Simulation summary

Within vdW-DF2, monoclinic Cs3Rb3Cl2Br4 (space group C2, No. 5) is found to have a mixing energy relative to Cs3ClBr2 and Rb3ClBr2 in the Immm structure of 4.984 meV per atom.